First-principles data

| Formula | Symmetry | Method | Remark | net magnetization [μB per atom] |
|---|---|---|---|---|
| orthorhombic TiCaO3 | No. 62 | PBE0 | - | 0.00 |
| CuLaI | No. 164 | r2SCAN+rVV10 | - | 0.00 |
| MgHg2CdSe4 | I-42m | r2SCAN meta-GGA | - | 0.00 |
| NbSn4Hg3Ag8Se16 | No. 1 | r2SCAN+rVV10 | the magnetic order is undecided | 0.03 |
| PrSr8Ba7O16 | No. 166 | r2SCAN0 | 4f moments left out | 0.00 |
| Be15SnSe8S8 | Fmm2 | r2SCANh | - | 0.00 |
| PbAg2SeS2 | No. 36 | r2SCAN+rVV10 | - | 0.00 |
| Cu2Zr4O | No. 227 | r2SCAN+rVV10 | - | 0.17 |
| Ca7Sb3O2 | No. 139 | r2SCAN meta-GGA | - | 0.00 |
| ZnNi6Nb6 | No. 166 | r2SCAN meta-GGA | - | 0.09 |
| Hf6C5S | No. 12 | r2SCAN meta-GGA | - | 0.00 |
| In3Ni2Li3 | No. 160 | r2SCAN meta-GGA | - | 0.00 |